Calculated properties

According to r2SCAN, the C-Zr pair (C$_\text{O}$–Zr$_\text{Al}$) in alpha-Al$_{2}$O$_{3}$ [R$\bar{3}$c] (q = +1) has a Bader charge of O (one atom 2.5 Å from the defect's centre) of -1.57 e, a Bader charge of Al (one atom 2.7 Å from the defect's centre) of 2.47 e, a Bader charge of O (one atom 2.8 Å from the defect's centre) of -1.67 e, a Bader charge of O (one atom 2.9 Å from the defect's centre) of -1.67 e, a Bader charge of Al (one atom 3.0 Å from the defect's centre) of 2.51 e and a Bader charge of O (one atom 3.1 Å from the defect's centre) of -1.57 e.
According to r2SCAN on r2SCAN+rVV10 geometries, an O atom (bonded to H and O, and to Zr of the surface; donating an H bond to O) of intact adsorbed H2O2 on OH-terminated m-ZrO$_{2}$($\bar{1}$11) (4.5 bridging OH nm⁻²) (coverage 0.75 × 10¹⁴ cm⁻²) (remark: at best metastable, as a reacted form is lower; a bond of the surface opens; less sure, as electrons probably drifted into a level that the hole pulls down) has a Bader charge of O (with the core hole, counting its charge) of -0.43 e and an adsorbate's gain of Bader electrons with the core hole (which overstates the charge transfer) of 0.30.